DFT results

[r2SCANh] HgZnS2 (space group R3m), neutral Hg-on-Zn antisite, 28-atom cell: calculated max. energy gap near EF = 1.256 eV, calculated energy separation between the highest filled and lowest empty states = 1.256 eV
[hybrid DFT (HSE06)] NaBH3 (space group No. 2), Li-for-Na substitution, 1 out of 12: calculated max. energy gap near EF = 5.925 eV, calculated energy separation between the highest filled and lowest empty states = 5.925 eV